DFT results

* AgAlTeSe [I212121]: DFT (PBEsol) ΔH_mix relative to AgAlTe2 (I-42d) and AgAlSe2 (I-42d) 14.73 meV atom⁻¹, hole effective mass m_h* harmonically averaged over directions 0.306 m0